Computed values

## Si3N4 in P6_3/m, No. 176, β-Si3N4 structure, equibiaxial tensile strain in the (11-20) plane, out-of-plane lattice relaxed
DFT-r2SCAN results
remark: past the first instability in r2SCAN
normal stress σ along the in-plane [0001] direction at the highest point of the stress-strain curve (σ > 0 in tension): 51.3 GPa
normal stress σ acting in the plane at 90° to [0001], at the highest point of the stress-strain curve (σ > 0 in tension): 55.5 GPa
shortest interatomic distance d(Si–N) at the highest stress for pairs that were neighbours before straining: 1.75 Å
longest Si-N distance at maximum stress among pairs that are neighbours in the undeformed lattice: 2.09 Å

## Al5W in P6_322, No. 182, Al vacancy, Al 2b site
DFT-r2SCAN results
relaxation volume in a 216-site supercell: -3.2 Å3
minimum distance between the vacant lattice site and Al: 2.65 Å

## Co-for-Hf substitution in a freestanding 1T-phase HfS2 monolayer
dielectric-dependent range-separated hybrid r2SCAN results
remark: such values missed their lab check
(-/2-) charge transition level above the VBM: 1.74 eV
(-/2-) charge transition level below the CBM: 1.31 eV
(-1/-2) charge transition level relative to the vacuum level: -5.75 eV

## CH2NH2 on the Ni/Si-terminated (111) surface of NiSi
r2SCAN+rVV10//rev-vdW-DF2 results
remark: the same calculation in rev-vdW-DF2 missed its lab check
reaction energy to form it from the gases CH4, NH3 and H2: -0.11 eV

## bond scission in a free Fe(OH)2 molecule to form Fe(OH) and OH
CCSD(T)//ωB97X-D3(BJ) results
remark: not checked against measurements; a ground state's spin is unsure
bond dissociation energy at 0 K: 4.64 eV

## Ti(CH3)Cl3 + Si2H6 → TiH(CH3)Cl2 + SiH3SiH2Cl (gas-phase ligand exchange)
PBE0-D3(BJ)//ωB97X-D3(BJ) results
remark: not checked against measurements
enthalpy of reaction at 298 K: 107.8 kJ mol⁻¹

## Cd + Ta system (two neutral atoms in free space), lowest potential curve found, separated-atom asymptote set to zero
scalar-relativistic Hartree-Fock results
remark: not checked against measurements; lacks spin-orbit coupling, which matters here
interatomic potential energy U(r) at r = 1.8 Å: 11.75 eV
interatomic potential energy U(r) at r = 2 Å: 5.966 eV
interatomic potential energy U(r) at r = 2.2 Å: 2.931 eV
interatomic potential energy U(r) at r = 2.4 Å: 1.356 eV
interatomic potential energy U(r) at r = 2.6 Å: 0.614 eV
interatomic potential energy U(r) at r = 2.8 Å: 0.290 eV

## amorphous indium zinc oxide with an atomic In:Zn ratio of 1:2, O atom (bonded to 2 In and 2 Zn; 3.01 Å from the defect) at an O vacancy holding two H (charge +2; as one H on metal and a hydroxyl; the missing O was bonded to 2 In and 2 Zn; nearest metals Zn at 1.9 Å, In at 2.0 Å, In at 2.3 Å, Zn at 3.0 Å and Zn at 3.5 Å)
DFT-r2SCAN results
remark: not checked against measurements; a learned potential made the glass; without the cell's charged background, about 0.2 eV higher per unit of positive charge; with the core hole its sign may differ
initial-state chemical shift of the O 1s binding energy from its mean in the defect-free film: -0.19 eV
initial-state contribution to the O 1s binding energy shift, referenced to the same atom with no defect present: 0.04 eV

## ZnO in P63mc, Cd on Zn's site at the I1 stacking fault on (0001), charge 0
PBEsol on r2SCAN geometries results
remark: not checked against measurements
segregation energy at the site closest to the fault plane (negative = bound): -0.016 eV

## pristine Cu(111), RuO4 adsorbed on a full inhibitor layer of 1,3-dimethylimidazol-2-ylidene (bound by IMe → C5H7N2* + ½ H2; 3.4 per nm²), less one molecule per cell,, surface cell area 1.48 nm², p = 10 Pa
transition-state theory on rev-vdW-DF2//r2SCAN+rVV10 results
remark: not checked against measurements; the inhibitors move aside, over an unknown barrier; with estimated vibrations
log₁₀ of the equilibrium fractional surface coverage of the undissociated molecule at 250 °C, reactions excluded: 0.0

## amorphous indium zinc oxide with an atomic In:Zn ratio of 1:3, O atom (neighbours Zn at 1.95 Å (which has 5 O), Zn at 1.96 Å (4 O), Zn at 1.97 Å (5 O), Zn at 1.97 Å (4 O)), defect-free quenched configuration #2
r2SCAN ΔSCF results
remark: not checked against measurements; a learned potential made the glass
EB(O 1s) − ⟨EB(O 1s, defect-free film)⟩: 0.14 eV

## clean gold (111) surface, ordered monolayer of the thiol C11H24S (R-SH → RS* + ½ H2, R = undecyl), packing density 5.49 molecules/nm², 2 per supercell
rev-vdW-DF2 results
remark: this kind of calculation missed its lab check; without the metal adatoms that real thiolates bind; such tilts were far too large; without the herringbone reconstruction
average cant angle of the tails, measured from the surface normal: 26 deg

## amorphous multicomponent oxide with In, Ga and Zn cations in a mole ratio of 4:2:3, O atom (bonded to 2 In and 1 Ga; 3.63 Å from the defect) at an O vacancy (charge 0; the missing O was bonded to 3 In; nearest metals In at 1.5 Å, In at 2.1 Å, In at 2.5 Å, Zn at 2.8 Å and Zn at 3.3 Å)
HSE06 on r2SCAN geometries results
remark: such values missed their lab check; a learned potential made the glass
C_Q(¹⁷O): 5.26 MHz

## 2H-WSe2 in P63/mmc, Pb on W's site
r2SCAN+rVV10 results
remark: the spin is unsure
number of unpaired electrons (q = +1): 1
number of unpaired electrons (q = -1): 1
number of unpaired electrons (q = -2): 0.0
Pb local moment for q = +1 (PAW sphere): 0.01 μ_B
Pb local moment for q = -1 (PAW sphere): 0.01 μ_B

## gaseous Hf(SiCl3)Cl3⁺, doublet, rearranged, cation of: trichloro(trichlorosilyl)hafnium
ωB97X-D3(BJ) results
Hf Hirshfeld charge: 0.65 e
net Hirshfeld spin population at the Hf site: 0.01

## gas-phase dissociation Ru(Me-amd)(CO) → Ru(Me-amd) + CO, Me-amd: N,N'-dimethylacetamidinato
B2GP-PLYP-D3(BJ)//ωB97X-D3(BJ) results
remark: not checked against measurements; a ground state's spin is unsure
bond dissociation energy at 0 K: 2.83 eV